{"formula": "CaRh2O4", "sg": "No. 62", "case": "ion: Cu, by: interstitial, directions: 1", "xc": "HSE06 (on a learned potential's structures, which DFT didn't relax again where its forces were small, with any size correction from that potential's own relaxations, and in HSE06's lattice)", "HSE06 diffusion barrier for interstitial copper along the most favourable path [eV]": 0.41}
{"formula": "La2Y5Hf6N15", "sg": "Cm", "xc": "r²SCAN", "volume per atom [A^3/atom]": 14}